First-principles data

Calculations on the reaction Ru(Cp)* → Ru(cyclo[CCHCHCHCH])* + H* on Ru(0001) precovered with 3.9 N per nm² (slab area 1.02 × 10⁻¹⁴ cm² per cell) with r²SCAN+rVV10//rev-vdW-DF2 (remark: the same calculation in rev-vdW-DF2 missed its lab check on clean surfaces' barriers; the layer rearranges into a higher form than its reference, and a lower one may exist; the search may have missed a lower arrangement of the layer) yield an activation energy (Ea) relative to the adsorbed reactant state of 1.19 eV and a transition-state energy relative to the separately adsorbed products of 0.51 eV.